Calculated properties

PBEsol run on S₄Sc₂Sn (No. 63) finished: electron effective mass = 0.54 electron masses